Computed values

We ran r²SCAN on tetragonal Ba5Ni2O10V in I4/mmm and found that its net moment is 0.23 μB/atom.
When WIrCu in I4mm is calculated with RPA@r2SCAN, the energy of formation is 0.10 eV/atom.
When orthorhombic Al3Cu3NbNi3Ti2 in Imm2 (under 15 GPa) is calculated with r²SCAN, the volume is 12.2 Å³/atom.
When Fe3CoNi2 in C2/m is calculated with SevenNet-0 (machine-learned potential), the shear modulus (Hill average) is 48.75 GPa, the Young's modulus (Hill average) is 130.8 GPa, the Poisson's ratio (Hill average) is 0.342, the longitudinal speed of sound in a polycrystal is 4.913 km/s, the transverse speed of sound in a polycrystal is 2.409 km/s and the elastic Debye temperature is 358.6 K.
We ran LDA on KLiCdS2 in C2/m and found that its energy of formation is -1.12 eV/atom.
When Tl2MnSnTe4 in I-42m is calculated with PBEsol+DMFT, the largest lasting moment of a d shell in the paramagnet is 4.799 μB and the largest instantaneous moment of a d shell is 4.821 μB.
When rhombohedral BiSbTi2 in R-3m is calculated with PET-OMat-S (machine-learned potential) (remark: without LO-TO splitting), the top optical phonon is 233 cm-1.
We ran HSE06 on Y2Sc2InN5 in Imm2 and found that its median energy of the optical transitions is 6.213 eV.